formula & space group & case & method & remark & surface energy [J m⁻²] \\
\hline
PtCu5 & C2/m & (100) surface, 20.9 Å film & MEAM (force field) & - & 1.26 \\
Al$_{5}$NiPt$_{2}$Ru$_{2}$(110) slab & #99 & t$_{film}$ = 4.4 Å & r2SCAN meta-GGA & doubtful: it includes the strain energy of another functional's geometry & 1.88 \\
RuFe(110) slab & #123 & t$_{film}$ = 3.6 Å & DFT (PBE) & doubtful: it includes the strain energy of another functional's geometry & 3.13 \\
EuGe2 & P6/mmm & (11-20) surface, 11.0 Å film & MACE-MPA-0 (machine-learned potential) & - & 0.49 \\
Sn$_{2}$Ni$_{3}$Sb$_{2}$(001) slab & #12 & t$_{film}$ = 5.1 Å & PET-OMat-S (machine-learned potential) & - & 0.62 \\
Ca2CuO3 & Immm & (001) surface, 6.0 Å film & DFT-LDA & - & 1.12 \\
NiPd(11$\bar{2}$0) slab & #187 & t$_{film}$ = 6.6 Å & MACE-MPA-0 (machine-learned potential) & - & 1.62 \\
ilmenite TiCdO$_{3}$(10$\bar{1}$1) slab & #148 & t$_{film}$ = 8.7 Å & r2SCAN meta-GGA & - & 1.21 \\
baddeleyite-type NbNO(010) slab & - & t$_{film}$ = 5.0 Å & SevenNet-l3i5 (machine-learned potential) & - & 2.06 \\
Sn$_{2}$AuLi(10$\bar{1}$0) slab & #164 & t$_{film}$ = 7.5 Å & rev-vdW-DF2 & doubtful: it includes the strain energy of another functional's geometry & 0.72 \\
Al$_{2}$Ni$_{3}$Sb$_{2}$(010) slab & #8 & t$_{film}$ = 9.8 Å & DFT (PBE) & - & 1.12 \\
TiGe2O6 & C2 & (001) surface, 17.6 Å film & PBE+U & doubtful: it includes the strain energy of another functional's geometry & 0.45 \\
TaPb$_{2}$YO$_{6}$(010) slab & #38 & t$_{film}$ = 6.2 Å & r2SCAN meta-GGA & doubtful: it includes the strain energy of another functional's geometry & 0.63 \\
PbMgS$_{2}$(010) slab & #59 & t$_{film}$ = 17.1 Å & r2SCAN+rVV10 & doubtful: it includes the strain energy of another functional's geometry & 0.29 \\
ZnSiN$_{2}$(11$\bar{2}$0) slab & #160 & t$_{film}$ = 4.6 Å & PET-OMat-S (machine-learned potential) & - & 1.33 \\
SiCO$_{4}$(110) slab & #20 & t$_{film}$ = 4.4 Å & DFT (PBEsol) & - & 0.53 \\
alpha-V2O5 & Pmmn & (010) surface, 5.8 Å film & DFT (PBEsol) & - & 0.72 \\
Al$_{2}$InBP$_{4}$(11$\bar{2}$0) slab & #156 & t$_{film}$ = 7.5 Å & DFT-LDA & doubtful: it includes the strain energy of another functional's geometry & 0.56 \\
WMo & Cmmm & (100) surface, 9.4 Å film & DFT (PBEsol) & - & 3.93 \\
Ni3Sn & P63/mmc & (0001) surface, 8.4 Å film & DFT-LDA & doubtful: it includes the strain energy of another functional's geometry & 2.06 \\
FeB-type HfSi(010) slab & - & t$_{film}$ = 3.8 Å & PET-MAD-S 1.6 (machine-learned potential) & - & 2.00 \\
Pb$_{3}$S$_{2}$Se(11$\bar{2}$0) slab & #164 & t$_{film}$ = 6.3 Å & PET-OMat-S (machine-learned potential) & - & 0.53 \\
CoAg & P63/mmc & (10-10) surface, 6.9 Å film & EAM (force field) & - & 1.08 \\
Zn$_{3}$Cd$_{2}$S$_{3}$Se$_{2}$(11$\bar{2}$0) slab & #160 & t$_{film}$ = 4.0 Å & DFT (PBEsol) & - & 0.33 \\
delafossite CuInO2 & R-3m & (10-10) surface, 5.8 Å film & r2SCAN+D3(BJ) & doubtful: it includes the strain energy of another functional's geometry & 1.63 \\
HfPdSi & Pnma & (010) surface, 3.8 Å film & CHGNet 0.3.0 (machine-learned potential) & - & 1.21 \\
CaCu2Si2 & I4/mmm & (100) surface, 8.1 Å film & r2SCAN meta-GGA & doubtful: it includes the strain energy of another functional's geometry & 1.34 \\
Cr$_{3}$S$_{4}$(001) slab & #12 & t$_{film}$ = 10.4 Å & DFT (PBE) & not the ground state; doubtful: it includes the strain energy of another functional's geometry & 1.30 \\
YCrO3 & Pnma & (001) surface, 5.2 Å film & DFT-LDA & not the ground state; doubtful: it includes the strain energy of another functional's geometry & 1.89 \\
B2 PtAl(110) slab & #221 & t$_{film}$ = 8.7 Å & EAM (force field) & - & 1.16 \\
Co$_{5}$Ru(100) slab & #12 & t$_{film}$ = 18.3 Å & r2SCAN meta-GGA & doubtful: it includes the strain energy of another functional's geometry & 2.44 \\
GaAlN2 & Cm & (010) surface, 7.9 Å film & DFT (PBEsol) & - & 2.15 \\